Computed values

When the reaction Ni(acac)2(g) + 13/11 SiH4(g) → Ni(s) + 13/11 SiH3OC(CH3)(CHC(CH3)(O))(g) + 4/11 CH3C(CH2)OH(g) + 13/11 C2H4(g) + 7/11 CO2(g) (acac: acetylacetonate) is calculated with RPBE//rev-vdW-DF2 (remark: this method missed its lab check, putting depositions too far uphill), the reaction energy (electronic) is -0.01 eV, the ΔG_rxn (200 °C, each gas at 1 bar) is -1.06 eV, the ΔG_rxn (300 °C, each gas at 1 bar) is -1.27 eV and the ΔG_rxn (400 °C, each gas at 1 bar) is -1.49 eV.
We ran RPBE//rev-vdW-DF2 on the reaction Ni(tmeda)Cl2(g) + 3 SiH3N(CH3)2(g) → NiSi2(s) + tmeda(g) + 3 CH3NCH2(g) + SiCl2(g) + 6 H2(g) (tmeda: tetramethylethylenediamine) (remark: this method missed its lab check, putting depositions too far uphill) and found that its reaction energy (electronic) is 2.85 eV, its ΔG_rxn (200 °C, each gas at 1 bar) is -2.41 eV, its ΔG_rxn (300 °C, each gas at 1 bar) is -3.32 eV and its ΔG_rxn (400 °C, each gas at 1 bar) is -4.25 eV.